We ran B3LYP-D4/C-PCM with no outer waters on aqueous-phase [PtCl2(H2O)2] (singlet with a square-planar ligand arrangement) and found that its r(Pt–Cl) is 2.295 Å and its Pt–O(water) bond distance is 2.109 Å.